Computed values

Formula & Symmetry & System & Method & Result \\
\hline
ScMgPt2 & Fm-3m, no. 225 & wavelength: 633, thickness: 10 & PBEsol, from the optical spectrum & Drude plasma frequency 7.40 eV \\
LaPtBC & P4/nmm, no. 129 & - & DFT-PBE & mean atomic volume 15.4 Å3/atom \\
Na4LiMg2AlF12 & P21, no. 4 & - & DFT-r2SCAN & calculated band gap Eg 8.04 eV \\
ZrCu4Ag & F-43m, no. 216 & - & linear response in PBEsol & electron-phonon coupling parameter λel-ph 0.48 \\
Ag3Ir(CN)6 & C2/m, no. 12 & - & DFT-r2SCAN & mean atomic volume 17.6 Å3/atom \\
TlInTe & P3m1, no. 156 & - & r2SCAN+rVV10 & magnetization M 0.00 μB per atom \\
Sc2ZrC2 & R-3m, no. 166 & - & anisotropic Eliashberg theory in PBEsol & Tc obtained by solving the anisotropic Eliashberg equations 0.0 K \\
KW2O6 & Fm-3m, no. 225 & - & DFT-PBEsol & magnetization M 0.00 μB per atom \\
KLaNb4O12 & Amm2, no. 38 & - & DFT-r2SCAN & magnetization M 0.00 μB per atom \\
Ca4Ni5N5 & P4/m & - & r2SCAN+rVV10 & magnetization M 0.00 μB per atom \\
Zr2GeAsTe2 & P-4m2, no. 115 & - & r2SCAN+rVV10 & magnetization M 0.00 μB per atom \\
Y2ThIrBr3 & P21/m, no. 11 & - & DFT-PBEsol & minimum directional plasma frequency 0.42 eV; largest principal value of the plasma frequency tensor 1.33 eV; root-mean-square band velocity at EF 1.40 10⁵ m/s; electron mean free path–resistivity product λρ_0 101.1 10⁻¹⁶ Ω m²; best-axis resistivity scaling figure of merit ρ0 × λ 47.8 10⁻¹⁶ Ω m²; resistivity scaling figure of merit ρ0 × λ (worst axis) 304.0 10⁻¹⁶ Ω m² \\